When CdS (space group R3m) is calculated with r2SCAN meta-GGA, the lowest optical phonon at the zone centre (negative if imaginary) is 29.56 cm⁻¹, the mean electronic relative permittivity is 5.420 and the long-wavelength refractive index (mean over directions) is 2.328. Experiment gives CdS (P63mc) an electronic permittivity of 5.32 and a refractive index of 2.5 (average index).
We ran PET-OMat-S (machine-learned potential) on Ga3Mg2Pd (space group Pmm2) and found that its volume is 18 Å³/atom.
When Hf2IrMn3 (space group R-3m) (biaxial ε∥ = -2%, (11-20) plane) is calculated with HSEsol (remark: not the ground state), the theoretical band gap is 0.0 eV.
We ran DFT (PBEsol) on Ga2S2Te (space group I41md) (-0.75% biaxial strain in the (110) plane) and found that its energy relative to the unstrained cell is 0.475 meV/atom and its mean in-plane stress, positive in tension is -0.407 GPa.